## ordered Si0.5Sn0.5 (Imm2)
mBJ+SOC results
calculated min. direct gap: 0.637 eV

## BaCuSn3 (I4mm)
PET-OMat-S (machine-learned potential) results
remark: without LO-TO splitting
highest phonon wavenumber at q = 0 (without LO–TO splitting): 162 1/cm